Simulation summary

We ran r2SCAN on Ba2CaWO6 (C2/m) and found that its percent change of axes for 1 percent of volume (a) is 0.33, its percent change of axes for 1 percent of volume (b) is 0.34 and its percent change of axes for 1 percent of volume (c) is 0.31.
We ran r2SCAN on CdK2N12 (C2/m) and found that its highest polar longitudinal frequency is 2258 cm-1.
We ran r²SCAN and r²SCAN+rVV10 on GeInSe (R-3m) and found that its highest polar longitudinal frequency is 231 cm-1.
We ran r²SCAN+SOC on holes in ClHoO (P4/nmm) and found that its Seebeck coefficient at 300 K (doping 1e+18 per cm³) is 602 μV/K, its Seebeck coefficient at 300 K (doping 1e+19 per cm³) is 408 μV/K, its Seebeck coefficient at 300 K (doping 1e+20 per cm³) is 238 μV/K and its Seebeck coefficient at 300 K (doping 1e+21 per cm³) is 128 μV/K.
When O5SrTi2 (C2) is calculated with r2SCAN, the elastic constant (C11) is 224 GPa, the elastic constant (C12) is 94.7 GPa, the elastic constant (C13) is 102 GPa, the elastic constant (C22) is 271 GPa, the elastic constant (C23) is 112 GPa and the elastic constant (C33) is 154 GPa.
When AlGaMgO4 (P4122) is calculated with r2SCAN, the elastic constant (C11) is 375 GPa, the elastic constant (C12) is 91.3 GPa, the elastic constant (C13) is 149 GPa, the elastic constant (C33) is 316 GPa, the elastic constant (C44) is 143 GPa and the elastic constant (C66) is 84.0 GPa.
When Al2CoCr3S8 (R3m) is calculated with r2SCAN, the rms displacement along one axis at 0 K (Co) is 0.045 Å, the rms displacement along one axis at 0 K (Al) is 0.051 Å, the rms displacement along one axis at 0 K (Cr) is 0.041 Å and the rms displacement along one axis at 0 K (S) is 0.047 Å.
When AsMgPSn (I212121) is calculated with r²SCAN+rVV10 (remark: without LO-TO splitting), the highest zone-center phonon is 344 cm-1.
When CuGd3S7Si (P63) is calculated with r2SCAN (remark: without LO-TO splitting), the highest zone-center phonon is 558 cm-1.
We ran r2SCAN on Al5C3N (P63mc) (300 K) and found that its cubic forces at classical thermal displacements percent of harmonic is 13, its four phonon percent of heat carrying phonons scattering is 4 and its tunnelling percent of conductivity is 1.
When BaINSr (R-3m) is calculated with r²SCAN+rVV10, the highest phonon frequency is 410 cm-1, the mean phonon frequency is 138 cm-1, the Debye temperature of the mean phonon frequency is 264 K, the widest phonon gap is 11 cm-1, the zero point energy is 25.6 meV/atom and the isochoric specific heat at 298 K is 0.260 J/(g K).
When Ca2MgBi2 (Cmc21) is calculated with r²SCAN+rVV10 and r²SCAN (remark: signs depend on the cell's orientation), the piezoelectric strain coefficient (d15) is -0.5 pC/N, the piezoelectric strain coefficient (d24) is -8.6 pC/N, the piezoelectric strain coefficient (d31) is -4.6 pC/N, the piezoelectric strain coefficient (d32) is -23.8 pC/N and the piezoelectric strain coefficient (d33) is 52.3 pC/N.
When AgAlSiTe4 (I-4) is calculated with r²SCAN+rVV10, the rms displacement at 298 K (Te, c) is 0.115 Å and the rms displacement at 298 K (Te, perpendicular to c) is 0.115 Å.
When Ge2RhY (Immm) is calculated with r2SCAN, the electron phonon coupling lambda is 0.32, the three lowest branches share of lambda is 15 %, the superconducting temperature is 0.00 K, the superconducting temperature anisotropic is 0.00 K, the Sommerfeld coefficient with phonon enhancement is 3.0 mJ/(K² mol of formula units) and the states of both spins at Fermi level is 0.24 per eV per atom.
We ran r2SCAN on Zn3As2O6 (Pbam) (remark: without LO-TO splitting) and found that its highest zone-center phonon is 802 cm-1.
We ran r2SCAN on AsLaOZn (R-3m) (600 K) and found that its frequency below which heat is carried (50%) is 48 cm-1 and its frequency below which heat is carried (90%) is 106 cm-1.
We ran r2SCAN on Ba2TiSi2O8 (P4bm) and found that its static dielectric constant is 13.6. As measured, Ba2TiSi2O8 (P4bm) has a static permittivity of 11 (fresnoite, tetragonal, single crystal, along c, constant stress).
When zircon-type O4PY is calculated with r2SCAN, the mean phonon frequency (Y) is 200 cm-1, the mean phonon frequency (P) is 651 cm-1 and the mean phonon frequency (O) is 515 cm-1.
We ran r²SCAN+SOC on holes in Ag2Ga2TeSe3 (C2) (remark: The undoped crystal's own electrons and holes change the coefficient by 10 μV/K or more up to 10¹⁸ per cm³ at 900 K, and the second set's often at heavier doping and lower temperature too. Those values hang on the gap, and on giving electrons and holes the same relaxation time. r2SCAN usually makes a gap too narrow. HSE06 gives these bands a gap of 1.29 eV) and found that its Seebeck coefficient at 300 K (doping 1e+18 per cm³) is 411 μV/K, its Seebeck coefficient at 300 K (doping 1e+19 per cm³) is 230 μV/K, its Seebeck coefficient at 300 K (doping 1e+20 per cm³) is 113 μV/K and its Seebeck coefficient at 300 K (doping 1e+21 per cm³) is 56 μV/K.
We ran r²SCAN+rVV10 on AgGaGeSe4 (I-4) (at 300 K) and found that its median free path (heat carriers) is 63 nm, its median speed (heat carriers) is 1.7 km/s and its median lifetime (heat carriers) is 32 ps.
When Sc3IrO6 (R-3) is calculated with r2SCAN, the mean on site force constant (Sc) is 248 N/m, the mean on site force constant (Ir) is 526 N/m and the mean on site force constant (O) is 210 N/m.
When MgO6Pd2Pt (Cmmm) is calculated with r2SCAN, the rms displacement at 298 K (Pt, a) is 0.051 Å, the rms displacement at 298 K (Pt, b) is 0.049 Å, the rms displacement at 298 K (Pt, c) is 0.062 Å, the rms displacement at 298 K (O, a) is 0.068 Å, the rms displacement at 298 K (O, b) is 0.068 Å and the rms displacement at 298 K (O, c) is 0.072 Å.
When O4Sb2Sr (C2/m) is calculated with r²SCAN+rVV10, the mean phonon frequency (Sr) is 140 cm-1, the mean phonon frequency (Sb) is 163 cm-1 and the mean phonon frequency (O) is 399 cm-1.
We ran HSE06+SOC on electrons as charge carriers in BiInSe3 (R3m) and found that its Seebeck coefficient at 900 K (doping 1e+18 per cm³) is -304 μV/K, its Seebeck coefficient at 900 K (doping 1e+19 per cm³) is -306 μV/K and its Seebeck coefficient at 900 K (doping 1e+20 per cm³) is -163 μV/K.
When electrons as charge carriers in BiCuP2Se6 (R-3) is calculated with HSE06+SOC, the highest power factor over relaxation time (300 K) is 9.3 ×10¹⁰ W/(m K² s), the highest power factor over relaxation time (600 K) is 17 ×10¹⁰ W/(m K² s) and the highest power factor over relaxation time (900 K) is 19 ×10¹⁰ W/(m K² s).
We ran r²SCAN+SOC on holes in delafossite CuInO2 (remark: The undoped crystal's own electrons and holes change the coefficient by 10 μV/K or more up to 10¹⁹ per cm³ at 600 K and up to 10²⁰ at 900 K, and the second set's often at heavier doping and lower temperature too. Those values, of which some even have their sign reversed, hang on the gap, and on giving electrons and holes the same relaxation time. r2SCAN usually makes a gap too narrow. HSE06 gives these bands a gap of 1.68 eV) and found that its Seebeck coefficient at 300 K (doping 1e+18 per cm³) is 804 μV/K, its Seebeck coefficient at 300 K (doping 1e+19 per cm³) is 606 μV/K, its Seebeck coefficient at 300 K (doping 1e+20 per cm³) is 408 μV/K and its Seebeck coefficient at 300 K (doping 1e+21 per cm³) is 211 μV/K.
We ran r2SCAN on AsGa4P3 (P-43m) and found that its highest polar longitudinal frequency is 384 cm-1.
When holes in AlI3O9 (P63) is calculated with r²SCAN+SOC (remark: The holes are so heavy that they may hop rather than move in bands, which the calculation assumes), the highest power factor over relaxation time (300 K) is 6.5 ×10¹⁰ W/(m K² s), the highest power factor over relaxation time (600 K) is 6.9 ×10¹⁰ W/(m K² s) and the highest power factor over relaxation time (900 K) is 7.7 ×10¹⁰ W/(m K² s).
We ran r2SCAN on AsCr2 (P4/nmm) (remark: without LO-TO splitting) and found that its highest zone-center phonon is 270 cm-1.
We ran HSE06+SOC on holes in SiAsSe3 (R-3) and found that its Seebeck coefficient at 900 K (doping 1e+18 per cm³) is 621 μV/K, its Seebeck coefficient at 900 K (doping 1e+19 per cm³) is 423 μV/K, its Seebeck coefficient at 900 K (doping 1e+20 per cm³) is 228 μV/K and its Seebeck coefficient at 900 K (doping 1e+21 per cm³) is 72 μV/K.
When holes in BGaO4Pb (Pnma) is calculated with r²SCAN+SOC, the Seebeck coefficient at 900 K (doping 1e+18 per cm³) is 740 μV/K, the Seebeck coefficient at 900 K (doping 1e+19 per cm³) is 542 μV/K, the Seebeck coefficient at 900 K (doping 1e+20 per cm³) is 344 μV/K and the Seebeck coefficient at 900 K (doping 1e+21 per cm³) is 150 μV/K.
When Sb10Se3 (R-3m) is calculated with r²SCAN+rVV10, the highest mode slope is 0.3 cm-1/GPa, the highest mode Gruneisen parameter is 0.06, the least Gruneisen parameter of modes from 50 cm-1 is -0.7 and the bulk modulus is 33 GPa.